First-principles data

According to hybrid DFT (HSE06), Al<sub>3</sub>Ru<sub>4</sub>Nb (P4/mmm, tetragonal) has a density of electronic states g(E) within roughly 0.2 eV on either side of the Fermi level of 0.323 states/eV per atom, a G<sub>H</sub> of 125.8 GPa, a VRH-averaged elastic modulus E of 321.3 GPa, a C11 of 424.7 GPa, a C12 of 153.1 GPa and a C13 of 142.3 GPa.